DFT results

* ZrTiMoPd (space group F-43m): r2SCAN meta-GGA V/N 17 Å³/atom
* BaRh2Sb (space group R-3m): DFT (PBEsol) (remark: without LO-TO splitting) highest optical phonon frequency at Γ 217 cm^-1